Simulation summary

Q: What does ωB97M-V/SMD//B3LYP-D4 give for the aqueous oxidation of the Si-Si bond of Si(OSiH3)2(SiH3)-SiH3 (a cluster model of silicon under its native oxide) by peracetic acid (3 further explicit waters, etchant at 1 mol/L, multistep oxidation) (remark: this method missed its lab check)?
A: The electronic energy of the reactant complex relative to the isolated reactants is -39.9 kJ/mol, the TS1 electronic energy relative to infinitely separated reactants (Si-O bond forming, 3 H transfers) is 6.2 kJ/mol, the electronic energy of the intermediate adduct with respect to the isolated reactants is -1.1 kJ/mol, the electronic energy of the second transition state relative to the separated reactants (Si-O forms, Si-Si breaks and O-O breaks) is 15.3 kJ/mol and the relative electronic energy of the product complex (separated reactants set to zero) is -596.0 kJ/mol.

Task: estimate the ωB97M-V/SMD//B3LYP-D4 result for the aqueous cleavage of the Sn-O bond of Sn(OH)3-OSi(OH)3 (a cluster model of a silicate of Sn) by water (3 further explicit waters, in pure water, hydrolysis) (remark: this method missed its lab check; includes the metal's uptake of water; the metal may hold too few waters; forms with a further bridge, which can be much lower, were left out).
Answer: electronic energy of the reactant complex relative to the isolated reactants -109.7 kJ/mol and relative electronic energy of the product complex (separated reactants set to zero) -82.8 kJ/mol

Task: estimate the ωB97M-V/SMD//B3LYP-D4 result for the oxidation of the Si–Sn bond in the SiGeSn cluster model SiH₂(OH)-SnH₃ by H₂O₂ in aqueous solution (3 further explicit waters, etchant at 1 mol/L, multistep oxidation) (remark: this method missed its lab check).
Answer: electronic energy of the reactant complex relative to the isolated reactants -31.2 kJ/mol, electronic energy of the first transition state relative to the separated reactants (Si-O forms, Si-Sn breaks and H transfer) 19.8 kJ/mol, intermediate's electronic energy (after bond scission and attachment of a new group to the center) referenced to the reactants at infinite separation -1.2 kJ/mol, electronic energy of the second transition state relative to the separated reactants (Sn-O forms, O-O breaks and H transfer) 28.4 kJ/mol and relative electronic energy of the product complex (separated reactants set to zero) -503.1 kJ/mol

Q: What does ωB97M-V/SMD//B3LYP-D4 give for the aqueous oxidation of the Si-H bond of Si(OSiH3)3-H (a cluster model of silicon's native oxide) by H2O2 (3 further explicit waters, etchant at 1 mol/L, multistep oxidation) (remark: this method missed its lab check)?
A: The electronic energy of the reactant complex relative to the isolated reactants is -28.9 kJ/mol, the TS1 electronic energy relative to infinitely separated reactants (Si-O bond forming, 2 H transfers) is 15.6 kJ/mol, the electronic energy of the intermediate adduct with respect to the isolated reactants is 14.1 kJ/mol, the electronic energy of the second transition state relative to the separated reactants (H-O forms, Si-H breaks, O-O breaks and H transfer) is 72.1 kJ/mol and the relative electronic energy of the product complex (separated reactants set to zero) is -489.7 kJ/mol.

Q: What does ωB97M-V/SMD//B3LYP-D4 give for the aqueous cleavage of the Si-N bond of Si(NHSiH3)2F-NHSiH3 (a cluster model of silicon nitride) by F⁻ with NH4⁺ (3 further explicit waters, etchant at 1 mol/L, its parts already together, associative path) (remark: this method missed its lab check)?
A: The electronic energy of the reactant complex relative to the isolated reactants is -38.1 kJ/mol, the electronic energy ΔE of the first TS (formation of the silicon-fluorine bond) with the isolated reactants as zero is -25.7 kJ/mol, the electronic energy of intermediate 1 (adduct) referenced to the infinitely separated reactants is -69.7 kJ/mol, the relative electronic energy of TS2 (H transfer, separated reactants as zero) is -36.6 kJ/mol, the INT2 (adduct) electronic energy relative to infinitely separated reactants is -52.3 kJ/mol and the electronic energy change from the separated reactants to transition state 3 (Si-N bond dissociation) is -22.3 kJ/mol.

Q: What does ωB97M-V/SMD//B3LYP-D4 give for the aqueous cleavage of the Sb-O bond of Sb(OH)2-OSb(OH)2 (a cluster model of the native oxide of a III-V compound of Sb) by OH⁻ (3 further explicit waters, etchant at 1 mol/L, associative path) (remark: this method missed its lab check)?
A: The electronic energy of the reactant complex relative to the isolated reactants is -69.4 kJ/mol, the electronic energy ΔE of transition state 1 (hydrogen transfer and Sb–O bond formation) referenced to the free reactants is -44.8 kJ/mol, the electronic energy of the intermediate adduct with respect to the isolated reactants is -72.4 kJ/mol, the electronic energy of the second transition state relative to the separated reactants (Sb-O forms and Sb-O breaks) is -45.1 kJ/mol and the relative electronic energy of the product complex (separated reactants set to zero) is -65.4 kJ/mol.

Q: What does ωB97M-V/SMD//B3LYP-D4 give for F⁻-assisted Si–Ge bond oxidation by H₂O₂ in water for the Si(GeH₃)(OH)₂-GeH₃ cluster model of SiGe (3 further explicit waters, etchant at 1 mol/L, its parts already together, multistep oxidation) (remark: this method missed its lab check)?
A: The electronic energy of the reactant complex relative to the isolated reactants is -54.1 kJ/mol, the electronic energy ΔE of the first TS (formation of the silicon-fluorine bond) with the isolated reactants as zero is -30.9 kJ/mol, the electronic energy of intermediate 1 (adduct) referenced to the infinitely separated reactants is -44.7 kJ/mol, the E_elec rel. to isolated reactants (2nd intermediate, bond broken, new group on centre) is -59.0 kJ/mol, the electronic energy of the third transition state relative to the separated reactants (Ge-O forms, O-O breaks and 2 H transfers) is 0.9 kJ/mol and the relative electronic energy of the product complex (separated reactants set to zero) is -525.2 kJ/mol.

Task: estimate the ωB97M-V/SMD//B3LYP-D4 result for the reaction [Si(OH)₃–OB(OH)₃]⁻(aq) + OH⁻(aq) (Si–O cleavage, borosilicate glass cluster model) (3 further explicit waters, etchant at 1 mol/L, associative path) (remark: this method missed its lab check; continuum solvation is poor at so high a charge).
Answer: electronic energy of the reactant complex relative to the isolated reactants -75.4 kJ/mol, electronic energy ΔE of the first TS (formation of the silicon-oxygen bond) with the isolated reactants as zero -28.5 kJ/mol, electronic energy of the intermediate adduct with respect to the isolated reactants -51.1 kJ/mol, electronic energy of the second transition state (Si–O bond breaking with hydrogen transfer) with respect to the isolated reactants -22.4 kJ/mol and relative electronic energy of the product complex (separated reactants set to zero) -76.9 kJ/mol

Q: What does ωB97M-V/SMD//B3LYP-D4 give for the aqueous cleavage of the P-O bond of [PH(O)2-OCH2CH3]⁻ by OH⁻ (3 further explicit waters, etchant at 1 mol/L, associative path) (remark: this method missed its lab check; continuum solvation is poor at so high a charge)?
A: The electronic energy of the reactant complex relative to the isolated reactants is -39.7 kJ/mol, the electronic energy ΔE of the first TS (formation of the phosphorus-oxygen bond) with the isolated reactants as zero is 49.2 kJ/mol, the electronic energy of the intermediate adduct with respect to the isolated reactants is 43.4 kJ/mol, the electronic energy of the second transition state (P–O bond breaking with hydrogen transfer) with respect to the isolated reactants is 49.3 kJ/mol and the relative electronic energy of the product complex (separated reactants set to zero) is -95.3 kJ/mol.

Task: estimate the ωB97M-V/SMD//B3LYP-D4 result for the aqueous cleavage of the Si-O bond of Si(CH3)(OH)2-OSiH3 (a cluster model of a low-k organosilicate) by water (helped by HF) (3 further explicit waters, etchant at 1 mol/L, direct path with no adduct) (remark: this method missed its lab check).
Answer: electronic energy of the reactant complex relative to the isolated reactants -41.8 kJ/mol, electronic energy of the transition state relative to the separated reactants (Si-O forms, Si-O breaks and 5 H transfers) 31.5 kJ/mol and relative electronic energy of the product complex (separated reactants set to zero) -27.5 kJ/mol

Task: estimate the ωB97M-V/SMD//B3LYP-D4 result for acid-mediated hydrolysis of the silicon–fluorine bond by aqueous H₃O⁺ on a halogen-etched silicon surface modeled as a SiH(SiH₃)₂–F cluster (3 further explicit waters, etchant at 1 mol/L, associative path) (remark: this method missed its lab check; probably too high, as the hydronium must stay beside the bond).
Answer: electronic energy of the reactant complex relative to the isolated reactants -22.2 kJ/mol, electronic energy of the intermediate adduct with respect to the isolated reactants -2.0 kJ/mol, Eel(TS2, Si–F breaking and 2 H transfers) − Eel(separated reactants) 24.5 kJ/mol and relative electronic energy of the product complex (separated reactants set to zero) 7.7 kJ/mol

Task: estimate the ωB97M-V/SMD//B3LYP-D4 result for the aqueous cleavage of the Si-Ge bond of Si(OSiH3)2(GeH3)-GeH3 (a cluster model of SiGe under its native oxide) by HF2⁻ (3 further explicit waters, etchant at 1 mol/L, associative path) (remark: this method missed its lab check).
Answer: electronic energy of the reactant complex relative to the isolated reactants -29.3 kJ/mol, electronic energy ΔE of the first TS (formation of the silicon-fluorine bond) with the isolated reactants as zero -22.0 kJ/mol, electronic energy of intermediate 1 (adduct) referenced to the infinitely separated reactants -41.8 kJ/mol, relative electronic energy of TS2 (Si-Ge scission, separated reactants as zero) -23.3 kJ/mol, E_elec rel. to isolated reactants (2nd intermediate, bond broken, new group on centre) -43.9 kJ/mol and E_elec(TS3, H transfer) − ΣE_elec(isolated reactants) -10.9 kJ/mol

Task: estimate the ωB97M-V/SMD//B3LYP-D4 result for the aqueous cleavage of the Zr-O bond of Zr(OH)3-OZr(OH)3 (a cluster model of ZrO2) by H2PO4⁻ (3 further explicit waters, etchant at 1 mol/L, a path on which the metal first binds the new group) (remark: this method missed its lab check; includes the metal's uptake of water; the metal may hold too few waters; forms with a further bridge, which can be much lower, were left out).
Answer: electronic energy of the reactant complex relative to the isolated reactants -139.2 kJ/mol, electronic energy ΔE of the first TS (formation of the zirconium-oxygen bond) with the isolated reactants as zero -122.7 kJ/mol, ΔE_elec(separated reactants → IM1, bond unbroken, new metal-bound group other than H2O) -182.8 kJ/mol, relative electronic energy of TS2 (H transfer, separated reactants as zero) -146.1 kJ/mol, ΔEel of INT2 vs. separated reactants (scissile bond intact, new non-aqua ligand on the metal) -173.5 kJ/mol and electronic energy of the third transition state (formation of the Zr–O bond) with respect to the isolated reactants -171.7 kJ/mol

Task: estimate the ωB97M-V/SMD//B3LYP-D4 result for aqueous-phase scission of the germanium–oxygen bond in Ge(OGeH₃)(OH)₂-OGeH₃ (a molecular model for GeO₂) by the F⁻ ion (3 further explicit waters, etchant at 1 mol/L, associative path) (remark: this method missed its lab check).
Answer: electronic energy of the reactant complex relative to the isolated reactants -63.9 kJ/mol, electronic energy ΔE of the first TS (formation of the germanium-fluorine bond) with the isolated reactants as zero -48.7 kJ/mol, electronic energy of the intermediate adduct with respect to the isolated reactants -71.5 kJ/mol, Eel(TS2, Ge–O breaking and 2 H transfers) − Eel(separated reactants) 1.8 kJ/mol and relative electronic energy of the product complex (separated reactants set to zero) -65.3 kJ/mol

Task: estimate the ωB97M-V/SMD//B3LYP-D4 result for the cleavage of the Zr–O bond by HCl in water for the Zr(OH)₃-OZr(OH)₃ cluster model of ZrO₂ (3 further explicit waters, etchant at 1 mol/L, its parts already together, a path on which the metal first binds the new group) (remark: this method missed its lab check; includes the metal's uptake of water; the metal may hold too few waters; forms with a further bridge, which can be much lower, were left out).
Answer: electronic energy of the reactant complex relative to the isolated reactants -178.9 kJ/mol, electronic energy ΔE of the first TS (formation of the zirconium-chlorine bond) with the isolated reactants as zero -160.6 kJ/mol, ΔE_elec (separated reactants → INT, bond intact, new metal-bound group other than H2O) -188.7 kJ/mol, relative electronic energy of TS2 (Zr-O scission, separated reactants as zero) -137.3 kJ/mol and relative electronic energy of the product complex (separated reactants set to zero) -148.5 kJ/mol

Task: estimate the ωB97M-V/SMD//B3LYP-D4 result for the aqueous scission of the silicon–oxygen bond in Si(OH)F₂-OSiH₃ (a molecular model for SiO₂) by HF in the presence of H₃O⁺ (3 further explicit waters, etchant at 1 mol/L, its parts already together, associative path) (remark: this method missed its lab check).
Answer: electronic energy of the reactant complex relative to the isolated reactants -37.1 kJ/mol, electronic energy ΔE of transition state 1 (hydrogen transfer and Si–F bond formation) referenced to the free reactants -24.6 kJ/mol, electronic energy of intermediate 1 (adduct) referenced to the infinitely separated reactants -52.3 kJ/mol, relative electronic energy of TS2 (H transfer, separated reactants as zero) -23.4 kJ/mol, INT2 (adduct) electronic energy relative to infinitely separated reactants -42.4 kJ/mol and electronic energy change from the separated reactants to transition state 3 (Si-O bond dissociation) -36.4 kJ/mol

Q: What does ωB97M-V/SMD//B3LYP-D4 give for the aqueous cleavage of the Si-O bond of Si(OSiH3)3-OH (a cluster model of SiO2) by water (helped by H3PO4) (3 further explicit waters, etchant at 1 mol/L, associative path) (remark: this method missed its lab check)?
A: The electronic energy of the reactant complex relative to the isolated reactants is -48.6 kJ/mol, the TS1 electronic energy relative to infinitely separated reactants (Si-O bond forming, 2 H transfers) is 12.0 kJ/mol, the electronic energy of the intermediate adduct with respect to the isolated reactants is -13.0 kJ/mol, the relative electronic energy of TS2 (Si-O scission, separated reactants as zero) is -10.0 kJ/mol and the relative electronic energy of the product complex (separated reactants set to zero) is -46.9 kJ/mol.